Simulation summary

| Compound | Space group | Case | Method | Remark | Formation energy [eV/atom] | measured |
|---|---|---|---|---|---|---|
| Co2RuFeZr2Sc2 | I4mm, #107 | - | AM05 | - | -0.4 | - |
| Ti3Zn intermetallic | Pm-3n, #223 | - | MS-PBEl | - | -0.1 | - |
| Nb2H (niobium hydride) | C222, #21 | - | GGA-PBEsol | - | -0.2 | - |
| ordered In0.25Ga0.25Al0.5P | I-4, #82 | - | PET-MAD-S 1.6 (machine-learned potential) | - | -0.6 | - |
| MgRh2PtB (magnesium rhodium platinum boride) | P4/mmm, #123 | - | r²SCAN | - | -0.5 | - |
| Ni3Sn-type InSc3 | - | - | r2SCAN+SOC | - | -0.4 | - |
| NbHfCN | P4/mmm, #123 | - | BEEF-vdW | - | -1.1 | - |
| BaSrTiSe4 (barium strontium titanium selenide) | P2_1/m, #11 | - | MACE-MPA-0 (machine-learned potential) | - | -1.7 | - |
| ordered Mg0.5Cd0.25Zn0.25Se | I-42m, #121 | - | r2SCAN+D3(BJ) | - | -1.1 | - |
| NiAg8 intermetallic | I4/mmm, #139 | - | MACE-MPA-0 (machine-learned potential) | - | 0.1 | - |
| InTaO4 (indium tantalum oxide) | F-43m, #216 | - | HSE | doubtful: it includes the strain energy of another functional's geometry | -2.3 | - |
| WPt2 | I4/mmm | - | PET-MAD-S 1.6 (machine-learned potential) | - | -0.2 | - |
| LiCu2Rh3S6 | R-3 | - | r²SCAN | - | -0.6 | - |
| ordered SrSb0.5As2.5 | Cm, #8 | - | GGA-PBEsol | - | -0.5 | - |
| Mo3B4 (molybdenum boride) | Immm, #71 | - | r²SCAN | - | -0.4 | - |
| NbCrBa2SO5 | I4mm, #107 | - | HSE | not the ground state | -2.5 | - |
| VPd2Zn intermetallic | P4/mmm, #123 | - | DFT-LDA | - | -0.4 | - |
| MgCdZn2Se2S2 | C2 | - | vdW-DF2 | - | -1.0 | - |
| TaAu | Pm-3m | 1 + 1 superlattice | GGA-PBEsol | - | 0.2 | - |
| K2ZnGeO4 | I-4 | - | vdW-DF-C09 | - | -1.9 | - |
| Ta2As (tantalum arsenide) | P-62m, #189 | - | LAK | - | -0.3 | - |
| BaNiBiO6 | P312 | - | WC | doubtful: it includes the strain energy of another functional's geometry | -1.2 | - |
| SnAlSe (tin aluminum selenide) | P4/nmm, #129 | - | r²SCAN | doubtful: it relaxed to a cell whose proportions differ from the given one's by over 8% | 0.1 | - |
| alpha-GeTe | - | - | rVV10 | - | -0.1 | formation enthalpy = -32.64 kJ/mol (298 K) |